Relaxed structures from a DFT study of one N2 molecule in amorphous Y2O3

They can include metastable forms, forms that only their symmetry keeps from distorting, and reference structures, such as a clean host or a free molecule. Many lattices were held, and may come from another functional. Learned potentials proposed many of the starting structures, and made any amorphous part.

A cell of the film with one added N2 (2 N, 63 O and 42 Y atoms), relaxed in r2SCAN+rVV10:
107
Lattice="11.4473 -0.6291 -0.2426 -0.6372 11.466 -0.0217 -0.2428 -0.0227 11.6724" pbc="T T T"
Y 1.72 6.144 0.07
O 4.996 9.82 0.308
O 3.268 0.48 0.406
O -0.304 6.977 0.446
Y 10.255 1.729 0.601
O 2.439 3.874 0.594
O 7.79 9.094 0.589
Y 0.504 11.087 0.636
Y 4.603 4.942 0.659
Y 8.121 5.006 1.085
O 10.384 9 1.093
O 8.576 0.424 1.23
Y 6.121 8.022 1.547
O 3.262 6.592 1.565
Y 6.776 1.709 1.842
Y 2.942 2.243 1.94
Y 3.628 10.519 1.88
O 6.251 5.838 2.114
O 1.631 9.548 2.088
O 0.099 0.769 2.156
O 4.92 3.073 2.194
O 10.572 2.799 2.4
Y -0.233 8.032 2.439
Y 8.953 10.143 2.358
N 0.936 5.364 2.466
O 9.464 6.045 2.837
O 7.737 3.427 2.874
O 4.616 8.88 2.959
O 3.219 0.364 3.331
O 7.432 8.696 3.295
O 6.141 0.276 3.407
N 1.268 5.26 3.531
Y 3.26 7.328 3.624
O 2.142 2.916 3.749
Y 5.854 4.401 3.824
O 10.321 8.93 3.792
Y 0.13 1.975 4.001
Y 9.685 4.022 3.951
O 9.418 0.122 4.172
O 1.22 7.913 4.328
Y 1.161 10.339 4.263
O 3.992 5.503 4.589
Y 8.591 7.277 4.578
Y 5.926 9.613 4.63
Y 4.49 0.97 5.004
O 6.904 5.804 5.176
Y 7.858 1.196 5.276
O 0.045 3.701 5.298
O 0.747 0.411 5.44
O 5.942 2.777 5.559
Y 2.361 4.143 5.558
O 4.397 8.277 5.581
O 9.697 5.469 5.71
O 8.891 2.947 5.751
Y 9.677 10.248 5.79
O 2.599 10.792 5.928
O 6.161 -0.212 6.142
O 7.516 9.042 6.109
Y 0.165 7.235 6.168
O 3.166 2.197 6.306
O 10.004 8.043 6.278
Y 5.144 6.47 6.491
Y 7.816 4.513 6.859
O 9.072 0.295 7.04
O 1.034 5.371 7.026
Y 10.818 3.234 7.112
O 3.793 4.883 7.252
Y 3.502 9.397 7.344
Y 1.907 0.701 7.432
O 1.671 8.104 7.489
Y 4.717 2.904 7.736
O 7.029 6.47 7.844
Y 8.471 8.018 7.854
O -0.501 10.846 7.895
Y 7.26 -0.4 8.073
O 0.428 2.231 8.371
O 4.335 7.413 8.434
O 9.193 3.89 8.468
O 6.406 4.002 8.529
Y 2.423 6.109 8.596
O 5.978 1.308 8.69
O 2.27 10.585 8.871
Y 10.49 0.015 9.126
O 3.211 1.984 9.139
O 10.131 7.168 9.086
Y 0.491 9.168 9.089
O 4.982 10.097 9.224
O 8.01 9.567 9.365
Y 6.08 5.814 9.762
O 0.608 5.018 9.932
O 8.572 0.771 9.988
Y 7.314 2.623 10.043
Y 4.364 0.419 10.134
Y 9.951 5.141 10.075
Y 1.631 3.058 10.228
O 3.482 5.129 10.277
O 1.921 7.764 10.309
Y 4.001 8.433 10.409
O -0.679 10.351 10.533
O 8.071 6.252 10.883
Y 9.193 8.218 10.995
O 0.181 1.63 11.147
Y 6.727 10.733 11.169
O 8.997 3.506 11.44
O 6.26 4.157 11.4
O 5.23 7.002 11.366
O 6.06 1.154 11.458

A cell of the film with one added N2 (2 N, 63 O and 42 Y atoms), relaxed in r2SCAN+rVV10:
107
Lattice="11.4473 -0.6291 -0.2426 -0.6372 11.466 -0.0217 -0.2428 -0.0227 11.6724" pbc="T T T"
O 9.503 6.169 -0.163
Y 2.17 6.282 0.019
O 3.821 0.949 0.203
O 0.889 2.201 0.194
O 5.151 9.875 0.219
O 6.945 1.053 0.323
O 9.146 3.199 0.261
Y 0.261 0.204 0.642
O 2.647 4.061 0.586
O 7.827 8.862 0.611
N 1.724 10.175 0.651
O 9.582 -0.124 0.789
Y 4.773 4.632 0.778
N 2.346 9.262 0.814
Y 8.246 5.028 1.137
O 10.595 8.821 1.118
Y 0.225 4.117 1.244
O 3.925 6.699 1.241
Y 5.967 7.926 1.403
Y 5.277 -0.055 1.694
O 0.825 6.203 1.675
Y 8.592 1.635 1.768
Y 2.777 2.098 1.836
O 6.349 5.635 2.083
O 4.747 3.013 2.284
Y 8.943 9.717 2.369
O 0.995 0.602 2.595
O 10.33 2.782 2.572
O 4.634 9.079 2.749
Y -0.297 7.683 2.78
O 9.236 5.891 2.983
O 3.584 0.329 3.104
O 1.55 3.391 3.107
O 7.801 3.042 3.342
Y 3.258 7.436 3.281
O 1.546 8.633 3.321
O 7.333 8.588 3.346
O 6.434 0.201 3.586
O 9.438 0.179 3.756
Y 5.866 4.113 3.795
O 10.397 8.88 3.853
Y 0.055 1.991 3.995
Y 1.187 10.608 3.993
Y 9.841 4.129 4.27
O 3.964 5.506 4.279
Y 5.732 9.5 4.579
O 0.354 6.204 4.686
Y 8.137 7.024 4.675
Y 4.51 0.923 4.95
Y 7.836 1.292 4.941
Y 2.019 4.507 4.965
O 6.707 5.497 5.233
O 3.987 8.26 5.283
O 0.626 0.499 5.417
O 0.097 3.546 5.574
Y 9.717 10.157 5.593
O 5.949 2.561 5.674
O 2.401 10.958 5.838
O 3.006 2.343 5.856
O 8.915 2.813 5.953
O 9.295 5.443 5.996
Y 4.899 6.441 6.188
O 6.659 8.077 6.155
O 9.444 8.073 6.194
O 5.11 10.963 6.202
Y -0.303 7.241 6.499
O 8.838 -0.118 6.761
O 3.04 5.064 6.87
Y 7.63 4.347 6.974
Y 3.401 9.467 7.038
Y 1.799 0.821 7.266
Y 10.655 3.031 7.302
Y 4.309 3.183 7.406
O 1.496 8.215 7.361
O 5.608 4.837 7.634
O -0.5 10.783 7.706
Y 6.957 0.149 7.932
Y 8.106 7.951 7.876
O 0.126 5.621 8.017
O 4.255 7.526 8.233
Y 2.268 6.329 8.432
O 0.223 2.09 8.638
O 8.914 3.515 8.713
O 7.745 6.022 8.702
Y 10.197 -0.223 8.808
O 5.861 1.911 8.758
O 3.019 2.098 8.839
O 2.371 10.683 8.766
O 10.208 7.398 8.976
Y 0.565 9.369 9.099
O 5.133 10.438 9.245
O 8.075 9.476 9.404
O 8.344 0.67 9.602
Y 9.94 5.297 9.585
Y 5.684 5.762 9.577
Y 4.3 0.668 9.902
O 3.374 5.141 10.028
Y 1.675 3.216 10.246
O 1.979 7.876 10.176
Y 4.1 8.701 10.2
Y 7.533 2.575 10.294
O -0.726 10.595 10.435
O 0.305 4.923 10.72
O 5.586 7.385 10.909
Y 9.274 8.249 10.976
Y 6.875 10.573 11.039
O 6.335 4.327 11.139

A cell of the film with one added N2 (2 N, 63 O and 42 Y atoms), relaxed in r2SCAN+rVV10:
107
Lattice="11.4473 -0.6291 -0.2426 -0.6372 11.466 -0.0217 -0.2428 -0.0227 11.6724" pbc="T T T"
O 8.798 3.55 -0.181
Y 2.064 6.742 0.051
O 9.466 6.206 0.161
O 9.663 -0.295 0.3
O 3.724 0.309 0.31
O 7.084 1.099 0.311
O 2.533 3.627 0.385
Y 4.547 4.555 0.562
O 5.21 9.802 0.691
Y 1.2 10.237 0.876
Y 9.258 1.711 0.998
O 4.005 6.861 1.048
O 7.913 8.894 0.966
Y 6.106 7.739 1.346
Y 0.585 4.286 1.36
O 10.75 8.595 1.388
Y 8.365 4.876 1.482
Y 5.49 0.288 1.688
O 6.298 5.444 1.756
Y 2.782 1.876 1.857
O 4.772 2.785 2.04
O 1.399 6.234 2.068
Y 9.275 10.037 2.239
O 10.358 3.205 2.363
O 0.873 0.318 2.486
O 1.83 8.945 2.598
Y -0.137 7.565 2.956
O 9.413 0.638 3.093
O 1.628 3.215 3.092
O 7.809 3.289 3.141
O 3.567 0.279 3.179
O 9.263 6.066 3.183
Y 3.355 7.389 3.202
O 5.559 7.994 3.453
Y 5.765 4.106 3.639
O 6.258 0.063 3.753
Y -0.004 1.965 3.864
O 3.889 5.406 4.134
O 8.207 9.273 4.081
Y 1.166 10.513 4.131
Y 9.794 4.171 4.318
Y 7.795 1.454 4.498
O -0.325 8.97 4.677
O 0.393 6.115 4.75
Y 8.083 7.136 4.773
Y 6.065 9.635 4.86
Y 1.964 4.443 4.953
Y 4.437 0.819 5.076
O 6.667 5.5 5.092
O 3.535 8.197 5.315
O 0.344 0.459 5.36
O 5.784 2.592 5.421
O -0.029 3.464 5.489
O 8.715 2.862 5.837
Y 9.491 10.139 5.824
O 2.864 2.342 5.891
Y 4.845 6.501 5.996
O 2.172 10.999 5.951
O 8.236 -0.215 6.118
O 9.329 5.481 6.093
Y -0.341 7.463 6.323
O 6.568 8.009 6.4
O 9.336 8.092 6.439
O 4.834 10.769 6.389
O 2.995 5.14 6.775
Y 7.535 4.438 6.938
Y 3.207 9.431 7.089
Y 1.557 0.916 7.313
Y 10.426 2.996 7.253
Y 4.23 3.218 7.348
O 5.486 4.963 7.545
O 1.276 8.157 7.606
O 10.658 10.361 7.793
Y 6.902 0.064 7.905
Y 8.098 7.903 8.168
Y 2.19 6.297 8.325
O 0.295 5.098 8.432
O 4.033 7.661 8.411
O 5.646 1.794 8.509
O 8.719 3.497 8.616
O -0.014 2.175 8.654
O 2.19 10.806 8.688
O 2.819 2.364 8.846
O 7.62 5.947 8.856
Y 0.333 9.456 9.166
O 10.108 7.292 9.254
O 8.232 0.709 9.531
Y 5.474 5.971 9.48
O 5.01 10.598 9.527
O 8.164 9.527 9.591
Y 10.303 0.005 9.773
Y 4.02 0.756 9.831
Y 9.655 5.144 9.928
Y 1.174 3.584 10.021
Y 7.189 2.621 10.093
O 3.069 5.578 10.197
N 1.356 0.87 10.438
Y 4.049 8.889 10.458
O 5.582 4.084 10.599
O 5.823 7.71 10.725
O 1.802 8.731 10.92
O -0.544 10.357 10.921
O 0.226 5.377 11.106
Y 6.807 10.473 11.112
Y 9.3 8.252 11.231
O 10.975 2.007 11.322
N 1.267 1.309 11.483

A cell of the film with one added N2 (2 N, 63 O and 42 Y atoms), relaxed in r2SCAN+rVV10:
107
Lattice="11.4473 -0.6291 -0.2426 -0.6372 11.466 -0.0217 -0.2428 -0.0227 11.6724" pbc="T T T"
O 9.546 6.181 -0.132
Y 2.097 6.471 0.018
N 10.504 0.255 0.171
O 3.499 0.366 0.248
O 8.987 3.208 0.158
O 2.658 3.732 0.4
O 4.98 9.741 0.389
Y 4.715 4.547 0.644
O 7.924 8.787 0.722
Y 1.285 10.264 0.827
Y 0.336 4.048 1.089
O 3.975 6.684 1.101
Y 6.004 7.779 1.125
Y 8.292 5.051 1.162
N 10.672 0.419 1.276
O 7.898 -0.211 1.413
O 10.646 8.78 1.424
Y 5.544 0.047 1.672
O 0.912 6.072 1.739
Y 8.569 1.815 1.77
Y 2.859 1.904 1.779
O 6.323 5.577 1.94
O 4.831 2.86 2.145
Y 8.808 9.945 2.331
O 1.223 0.353 2.431
O 10.387 2.92 2.437
O 1.811 8.839 2.579
O 1.614 3.262 2.947
Y -0.171 7.601 2.885
O 9.236 5.999 3.014
O 5.354 8.532 3.02
O 3.723 0.181 3.1
O 7.807 3.208 3.209
Y 3.463 7.491 3.207
O 9.451 0.485 3.619
Y 5.815 4.14 3.715
O 6.355 0.144 3.793
Y 0.086 1.911 3.789
O 8.088 9.142 4.138
Y 1.244 10.474 4.094
Y 9.85 4.143 4.194
O 3.941 5.512 4.181
O 0.456 6.166 4.644
O -0.346 9.016 4.668
Y 2.008 4.461 4.835
Y 8.163 7.046 4.814
Y 5.957 9.574 4.841
Y 7.843 1.329 4.879
Y 4.515 0.854 4.974
O 6.654 5.533 5.169
O 0.516 0.427 5.285
O 3.865 8.331 5.26
O 0.067 3.461 5.419
O 5.868 2.618 5.532
Y 9.633 10.092 5.686
O 2.953 2.383 5.756
O 8.833 2.912 5.885
O 9.344 5.483 5.927
O 2.293 11.012 5.94
Y 4.843 6.488 6.139
O 8.456 -0.273 6.34
Y -0.273 7.401 6.362
O 6.584 8.008 6.356
O 9.387 8.092 6.449
O 4.959 10.925 6.371
O 2.978 5.067 6.796
Y 7.602 4.448 6.956
Y 1.651 1.026 7.11
Y 3.359 9.498 7.076
Y 10.593 3.162 7.165
Y 4.352 3.162 7.295
O 1.436 8.226 7.496
O 5.543 4.902 7.608
Y 7.024 0.167 7.939
O -0.575 11.046 7.93
O 0.095 5.671 7.975
Y 8.082 8.082 8.121
O 4.097 7.562 8.233
Y 2.212 6.293 8.322
O 0.249 2.291 8.439
O 5.885 1.954 8.544
O 8.899 3.573 8.633
O 7.741 6.06 8.665
O 3.043 2.117 8.788
O 2.552 10.486 8.976
O 10.208 7.479 9.14
Y 0.513 9.487 9.115
O 5.202 10.504 9.332
Y 10.573 0.094 9.467
Y 5.606 5.964 9.489
O 8.398 0.719 9.636
Y 9.901 5.358 9.566
O 8.34 9.62 9.662
Y 4.345 0.734 9.985
Y 1.59 3.335 10.016
O 3.3 5.43 10.089
Y 7.386 2.64 10.17
Y 3.918 8.895 10.201
O 5.799 7.795 10.549
O 0.352 5.121 10.698
O -0.362 10.554 10.84
O 1.749 8.47 10.872
O 6.222 4.466 10.986
Y 6.738 10.468 10.994
O 0.264 2.218 11.232
Y 9.461 8.308 11.158
O 6.085 1.187 11.433

A cell of the film (63 O and 42 Y atoms), relaxed in r2SCAN+rVV10:
105
Lattice="11.4473 -0.6291 -0.2426 -0.6372 11.466 -0.0217 -0.2428 -0.0227 11.6724" pbc="T T T"
Y 1.769 6.077 0.071
O 4.985 9.831 0.313
O 3.254 0.47 0.407
O 2.481 3.852 0.521
Y 10.257 1.742 0.616
O -0.233 6.742 0.583
O 7.791 9.133 0.598
Y 0.504 11.068 0.649
Y 4.633 4.933 0.67
Y 8.145 5 1.095
O 10.398 8.944 1.081
O 8.577 0.438 1.227
O 3.225 6.499 1.621
Y 6.144 8.03 1.556
Y 6.775 1.713 1.845
Y 2.941 2.269 1.93
Y 3.642 10.537 1.904
O 6.267 5.839 2.119
O 1.644 9.53 2.139
O 0.1 0.762 2.168
O 4.928 3.078 2.196
O 10.59 2.839 2.389
Y -0.225 7.961 2.445
Y 8.976 10.145 2.356
O 7.743 3.417 2.891
O 9.438 6.053 2.856
O 4.623 8.866 2.947
O 3.174 0.392 3.329
O 7.449 8.709 3.3
O 6.077 0.255 3.364
Y 3.251 7.315 3.614
O 2.144 2.994 3.711
Y 5.861 4.407 3.83
O 10.351 8.938 3.801
Y 0.169 2.041 3.985
Y 9.706 4.045 3.95
O 9.393 0.119 4.163
Y 1.134 10.363 4.25
O 1.169 7.687 4.276
O 3.995 5.511 4.593
Y 8.586 7.284 4.591
Y 5.923 9.616 4.625
Y 4.479 0.975 4.992
O 6.904 5.808 5.187
Y 7.867 1.211 5.282
O 0.076 3.789 5.27
O 0.733 0.448 5.425
Y 2.369 4.175 5.525
O 5.944 2.771 5.551
O 4.388 8.293 5.578
O 9.681 5.477 5.741
O 8.918 2.948 5.76
Y 9.674 10.259 5.78
O 2.579 10.792 5.911
O 6.157 -0.203 6.126
O 7.503 9.021 6.11
Y 0.157 7.215 6.177
O 3.152 2.219 6.28
O 10.006 8.051 6.283
Y 5.149 6.491 6.492
Y 7.825 4.518 6.87
O 9.059 0.284 7.031
O 1.048 5.378 7.041
Y 10.831 3.256 7.107
O 3.806 4.899 7.251
Y 3.495 9.404 7.341
Y 1.897 0.709 7.416
O 1.667 8.115 7.482
Y 4.712 2.912 7.721
O 7.028 6.469 7.861
Y 8.476 8.008 7.85
O -0.505 10.851 7.887
Y 7.245 -0.396 8.073
O 0.406 2.221 8.353
O 4.333 7.443 8.427
O 9.212 3.906 8.476
O 6.406 3.998 8.532
Y 2.436 6.118 8.598
O 5.957 1.311 8.681
O 2.261 10.596 8.862
Y 10.473 0.012 9.116
O 3.198 1.985 9.115
O 10.135 7.171 9.131
Y 0.489 9.175 9.088
O 4.973 10.109 9.236
O 8.002 9.558 9.361
Y 6.059 5.81 9.772
O 8.534 0.755 9.949
O 0.632 4.997 9.907
Y 7.306 2.623 10.041
Y 4.349 0.424 10.131
Y 9.974 5.13 10.106
Y 1.601 3.018 10.206
O 3.566 5.197 10.27
O 1.91 7.763 10.326
Y 3.997 8.434 10.417
O -0.686 10.361 10.533
O 8.098 6.262 10.921
Y 9.143 8.262 10.975
O 0.156 1.623 11.144
Y 6.702 10.753 11.173
O 8.985 3.485 11.429
O 6.275 4.162 11.404
O 5.248 7.027 11.385
O 6.046 1.168 11.459

A cell of the film with one added N2 (2 N, 63 O and 42 Y atoms), relaxed in r2SCAN+rVV10:
107
Lattice="11.4549 0.092 0.0889 0.0923 11.5717 -0.1249 0.0897 -0.1228 11.455" pbc="T T T"
Y 5.262 8.982 0.13
O 0.688 0.814 0.2
O 4.072 1.624 0.231
Y 2.93 5.953 0.447
O 6.634 10.867 0.385
O 7.098 5.189 0.489
Y 11.201 8.13 0.532
O 9.506 6.487 0.606
O 9.228 0.477 0.707
O 10.164 3.46 0.896
O 6.888 2.174 0.993
O 0.841 6.241 1.035
O 7.247 8.277 1.072
O 3.948 10.585 1.061
Y 5.468 3.834 1.496
Y 8.463 10.107 1.516
O 4.142 7.727 1.646
Y 5.25 0.643 1.832
Y 8.784 2.147 2.155
Y 10.891 5.148 2.237
Y 0.231 -0.003 2.304
O 3.674 4.947 2.26
Y 7.78 6.556 2.311
O 10.529 9.535 2.309
N 1.325 7.903 2.593
Y 3.403 9.543 2.821
O 1.078 1.953 3.026
O 4.433 2.315 3.067
O 6.443 4.922 3.209
O 9.794 6.675 3.436
O 1.682 10.552 3.505
O 9.93 0.806 3.576
Y 2.606 3.603 3.647
Y 4.691 6.462 3.56
N 1.468 7.366 3.566
O 4.997 10.91 3.599
O 7.191 1.733 3.737
O 9.427 3.72 3.707
O 7.994 9.957 3.75
O 0.581 4.609 3.933
O 6.614 7.46 4.102
Y 9.885 8.79 4.398
O 3.867 8.363 4.628
Y 11.12 2.438 4.653
Y 7.421 3.736 4.754
Y 5.976 9.354 4.901
Y 8.207 0.271 4.964
Y 4.694 1.282 5.006
O 3.441 5.457 4.994
Y 10.502 5.532 5.463
O 3.009 2.719 5.621
O 0.352 8.681 5.55
Y 1.723 10.39 5.671
Y 2.223 7.14 5.927
O 0.396 0.613 5.974
O 5.819 2.953 6.009
O 9.372 7.389 6.032
O 6.439 11.541 6.133
O 9.254 10.288 6.298
O 3.278 0.165 6.386
O 8.563 4.757 6.419
O 11.292 3.537 6.532
O 8.785 1.759 6.659
Y 4.096 4.346 6.864
O 0.359 6.304 6.964
Y 7.686 6.688 7.225
O 5.916 8.922 7.159
Y 1.772 1.873 7.283
O 2.838 9.004 7.307
Y 10.332 0.264 7.557
O 3.036 6.179 7.605
Y 10.661 8.277 7.632
Y 6.736 1.96 7.741
O 5.722 5.837 7.66
Y 7.623 10.209 7.836
Y 9.716 3.513 7.971
Y 4.368 10.868 7.951
O 2.454 3.636 8.269
O 0.184 10.121 8.336
Y 4.522 7.569 8.418
O 8.559 8.363 8.475
O 5.252 3.272 8.645
O 11.225 1.698 8.945
Y 1.285 5.494 8.938
O 6.149 0.194 8.983
O 2.885 0.823 9.099
O 8.999 11.414 9.128
O 8.307 5.713 9.187
Y 1.83 8.822 9.367
O 7.965 2.877 9.501
O 10.852 4.379 9.63
O 11.575 7.538 9.631
Y 6.232 4.965 9.71
O 3.975 9.676 9.798
Y 3.646 2.853 10.029
O 6.061 7.395 10.039
O 2.891 7.009 10.053
Y 8.292 7.572 10.524
Y 10.789 11.012 10.472
Y 7.505 0.807 10.706
Y 0.343 2.661 10.754
O 1.948 4.048 10.883
Y 9.046 4.501 10.942
Y 2.882 11.429 10.994
O 4.651 4.508 11.092
O 9.622 9.234 11.143
O 1.135 9.685 11.244

A cell of the film with one added N2 (2 N, 63 O and 42 Y atoms), relaxed in r2SCAN+rVV10:
107
Lattice="11.4549 0.092 0.0889 0.0923 11.5717 -0.1249 0.0897 -0.1228 11.455" pbc="T T T"
O 1.033 9.737 -0.006
Y 5.21 8.982 0.131
O 0.615 0.766 0.245
O 3.976 1.541 0.253
Y 2.986 5.919 0.405
O 6.521 10.882 0.41
O 7.135 5.212 0.47
Y 11.089 8.053 0.452
O 9.573 6.474 0.592
O 9.211 0.431 0.776
O 10.2 3.526 0.928
O 6.907 2.15 1.039
O 7.213 8.251 1.043
O 3.75 10.363 1.201
O 1.199 6.873 1.494
O 4.188 7.58 1.474
Y 8.315 10.072 1.51
Y 5.563 3.857 1.555
Y 5.116 0.584 1.876
Y 11.461 11.254 2.051
Y 8.862 2.207 2.164
O 3.775 5.01 2.248
Y 2.519 8.808 2.231
O 10.357 9.38 2.236
Y 7.862 6.549 2.296
Y 11.246 5.209 2.407
N 2.747 0.93 2.729
O 0.847 3.247 2.866
O 4.577 2.46 3.13
O 6.566 4.978 3.224
N 1.82 1.088 3.341
O 1.333 10.229 3.324
O 10.049 0.811 3.521
Y 4.736 6.589 3.493
O 9.789 6.625 3.455
O 5.134 11.118 3.666
O 7.372 1.845 3.795
Y 2.752 3.893 3.767
O 8.021 10.001 3.758
O 9.634 3.772 3.864
O 6.572 7.61 3.986
O 0.934 5.532 4.247
O 3.348 8.332 4.287
Y 9.921 8.742 4.415
Y 11.27 2.341 4.606
Y 7.49 3.779 4.794
Y 5.967 9.513 4.792
Y 8.29 0.3 4.968
O 3.729 5.464 5.016
Y 4.786 1.347 5.053
Y 1.96 10.175 5.436
Y 10.445 5.509 5.47
O 3.015 2.732 5.633
O 0.37 8.621 5.588
Y 2.006 6.871 5.667
O 0.538 0.47 5.931
O 9.327 7.368 6.028
O 5.898 2.993 6.067
O 6.462 0.023 6.256
O 3.35 0.129 6.345
O 9.296 10.251 6.284
O 11.362 3.456 6.436
O 8.564 4.71 6.526
O 8.89 1.694 6.69
Y 4.138 4.329 6.923
O 0.227 6.226 7.05
O 5.858 8.975 7.087
Y 1.83 1.78 7.281
Y 7.679 6.659 7.264
O 2.855 9.064 7.363
Y 10.444 0.162 7.494
O 2.95 6.155 7.477
Y 10.65 8.227 7.645
O 5.703 5.814 7.689
Y 6.811 1.949 7.769
Y 7.612 10.219 7.796
Y 9.819 3.404 7.959
Y 4.326 10.845 7.991
O 2.461 3.581 8.318
Y 4.458 7.546 8.314
O 8.53 8.366 8.461
O 11.581 10.133 8.553
O 5.262 3.214 8.693
O 11.25 1.639 8.939
Y 1.295 5.468 8.885
O 6.138 0.183 8.993
O 2.849 0.779 9.135
O 8.976 11.462 9.095
O 8.289 5.738 9.222
Y 1.821 8.808 9.391
O 8.003 2.871 9.524
O 10.882 4.326 9.624
Y 6.239 4.942 9.737
O 11.583 7.495 9.681
O 3.909 9.678 9.867
O 2.886 6.954 9.979
O 6.011 7.415 9.988
Y 3.635 2.81 10.061
Y 10.692 11.019 10.412
Y 8.211 7.575 10.495
Y 7.462 0.806 10.734
Y 0.345 2.643 10.809
Y 9.098 4.517 10.942
O 1.891 4.11 10.971
O 4.675 4.429 11.119
O 9.54 9.262 11.1
Y 2.828 11.359 11.067

A cell of the film with one added N2 (2 N, 63 O and 42 Y atoms), relaxed in r2SCAN+rVV10:
107
Lattice="11.4549 0.092 0.0889 0.0923 11.5717 -0.1249 0.0897 -0.1228 11.455" pbc="T T T"
Y 5.313 9.009 0.073
O 0.668 0.818 0.295
O 4.1 1.552 0.258
Y 3.081 6.068 0.446
O 6.614 10.884 0.398
O 7.134 5.132 0.484
O 9.474 6.606 0.516
N 0.342 5.714 0.614
Y 11.182 8.205 0.631
O 9.239 0.492 0.736
O 10.147 3.489 0.95
O 6.886 2.127 1.04
O 7.283 8.295 1.012
O 3.899 10.45 1.124
Y 5.476 3.785 1.503
O 4.403 7.598 1.506
Y 8.402 10.114 1.503
O 1.609 7.521 1.551
Y 5.185 0.553 1.901
Y 0.146 11.39 2.083
Y 8.778 2.147 2.167
O 3.689 4.951 2.223
Y 7.813 6.542 2.233
O 10.496 9.535 2.314
Y 2.861 9.047 2.417
Y 11.029 4.766 2.654
O 4.396 2.319 3.09
O 0.734 2.759 3.061
O 6.506 4.892 3.178
O 1.671 10.658 3.343
O 9.76 6.557 3.419
Y 4.761 6.45 3.491
O 9.916 0.745 3.571
Y 2.669 3.701 3.72
O 7.973 9.928 3.726
O 5.046 11.008 3.674
O 7.242 1.778 3.771
O 9.534 3.696 3.901
O 6.598 7.49 4.017
O 0.876 5.335 4.205
O 3.559 8.301 4.403
Y 9.863 8.721 4.377
Y 11.053 2.213 4.843
Y 7.401 3.741 4.791
Y 5.87 9.361 4.787
O 3.66 5.345 4.943
Y 8.159 0.221 4.954
Y 4.684 1.275 5.034
O 0.387 8.632 5.419
Y 10.377 5.526 5.522
Y 1.998 6.824 5.504
Y 1.921 10.253 5.512
O 2.97 2.707 5.663
O 0.5 0.483 6
O 5.829 2.933 6.035
O 9.308 7.378 6.021
O 6.465 11.549 6.169
O 9.271 10.252 6.265
O 3.293 0.172 6.415
O 11.303 3.522 6.533
O 8.49 4.728 6.501
O 8.884 1.721 6.596
Y 4.122 4.314 6.885
O 0.244 6.303 6.931
O 5.966 8.827 7.045
Y 1.807 1.802 7.342
O 2.939 6.196 7.339
Y 7.622 6.74 7.251
O 2.899 9.127 7.36
Y 10.368 0.174 7.533
Y 10.659 8.292 7.59
O 5.678 5.804 7.653
Y 6.768 1.937 7.75
Y 7.584 10.206 7.79
Y 9.708 3.451 7.995
Y 4.316 10.879 8.015
O 2.474 3.62 8.342
Y 4.446 7.546 8.269
O 8.583 8.4 8.434
O 0.153 10.074 8.375
O 5.293 3.24 8.662
Y 1.291 5.514 8.683
O 6.137 0.184 9.003
O 11.239 1.606 8.973
O 8.967 11.432 9.087
O 2.864 0.805 9.158
O 8.321 5.742 9.196
Y 1.818 8.822 9.368
O 7.999 2.864 9.502
O 10.889 4.308 9.595
O 11.563 7.547 9.582
Y 6.258 4.979 9.706
O 2.906 6.924 9.898
O 6.077 7.44 9.921
O 3.932 9.684 9.857
Y 3.698 2.806 10.078
Y 10.769 11.049 10.425
Y 8.323 7.64 10.469
Y 7.483 0.816 10.717
Y 0.343 2.607 10.796
Y 9.104 4.576 10.958
N 0.788 5.535 10.997
O 4.695 4.516 11.092
O 9.635 9.31 11.146
Y 2.869 11.398 11.072
O 2.06 3.779 11.172
O 1.087 9.74 11.261

A cell of the film with one added N2 (2 N, 63 O and 42 Y atoms), relaxed in r2SCAN+rVV10:
107
Lattice="11.4549 0.092 0.0889 0.0923 11.5717 -0.1249 0.0897 -0.1228 11.455" pbc="T T T"
Y 5.418 9.079 0.017
O 4.101 1.625 0.24
O 0.735 0.847 0.273
Y 3.234 6.274 0.429
O 6.689 10.923 0.422
O 7.082 5.252 0.452
N 0.685 5.815 0.641
O 9.28 0.507 0.703
O 9.602 6.437 0.692
Y 11.356 8.209 0.651
N 1.086 4.752 0.878
O 7.384 8.341 0.943
O 6.906 2.196 0.992
O 10.085 3.443 0.96
O 3.977 10.5 1.045
Y 5.412 3.787 1.462
O 4.601 7.646 1.534
Y 8.54 10.133 1.506
O 1.827 7.705 1.552
Y 5.221 0.58 1.88
Y 8.751 2.11 2.176
O 3.617 4.964 2.164
Y 7.648 6.628 2.247
Y 0.21 0.068 2.335
O 10.58 9.549 2.346
Y 10.652 5.055 2.508
Y 3.065 9.194 2.508
O 4.339 2.326 3.036
O 0.799 2.188 3.096
O 6.421 4.884 3.159
O 1.735 10.641 3.409
Y 4.679 6.406 3.525
O 9.564 6.649 3.488
O 9.828 0.709 3.597
Y 2.519 3.629 3.599
O 4.953 10.944 3.622
O 7.147 1.74 3.742
O 7.942 9.904 3.717
O 9.453 3.708 3.832
O 0.674 5.212 4.05
O 6.52 7.451 4.065
Y 9.854 8.774 4.393
O 3.588 8.248 4.462
Y 7.336 3.735 4.758
Y 5.834 9.335 4.802
Y 10.941 2.235 4.85
O 3.481 5.29 4.886
Y 8.088 0.205 4.958
Y 4.605 1.273 4.981
Y 10.327 5.514 5.53
Y 1.921 6.771 5.501
O 0.378 8.578 5.452
O 2.91 2.71 5.579
Y 1.853 10.257 5.568
O 0.425 0.494 5.992
O 5.766 2.917 5.997
O 9.306 7.394 6.053
O 6.375 11.52 6.174
O 9.232 10.275 6.27
O 3.239 0.2 6.391
O 11.255 3.51 6.549
O 8.435 4.725 6.471
O 8.829 1.732 6.592
Y 4.072 4.33 6.824
O 0.213 6.221 6.966
O 6.027 8.78 7.034
Y 7.605 6.768 7.249
Y 1.776 1.826 7.275
O 2.901 6.233 7.333
O 2.954 9.171 7.323
Y 10.328 0.2 7.557
O 5.65 5.819 7.598
Y 10.672 8.249 7.615
Y 6.747 1.955 7.721
Y 7.594 10.185 7.816
Y 9.681 3.528 8.027
Y 4.344 10.922 7.956
O 2.488 3.625 8.249
Y 4.449 7.572 8.223
O 0.174 10.072 8.315
O 8.604 8.386 8.484
O 5.304 3.284 8.628
Y 1.298 5.508 8.835
O 6.166 0.204 8.999
O 11.206 1.627 9.015
O 2.891 0.831 9.112
O 8.993 11.372 9.118
O 8.342 5.695 9.182
Y 1.848 8.836 9.298
O 8.013 2.833 9.493
O 0.158 7.425 9.519
O 10.856 4.358 9.671
Y 6.226 5.055 9.681
O 3.998 9.694 9.793
O 2.925 6.95 9.879
O 6.122 7.438 9.893
Y 3.719 2.823 9.997
Y 10.832 11.032 10.447
Y 8.455 7.573 10.501
Y 7.534 0.828 10.697
Y 0.302 2.627 10.786
O 1.997 4.002 10.755
Y 9.023 4.491 10.987
Y 2.907 11.409 11.012
O 4.672 4.533 11.056
O 1.171 9.757 11.144
O 9.752 9.252 11.168
